We ran MACE-MPA-0 (machine-learned potential) on orthorhombic CaPbTi2O6 [Pmm2] (remark: doubtful: it relaxed to a cell whose proportions differ from the given one's by over 8%) and found that its volume is 13.8 Å³ per atom.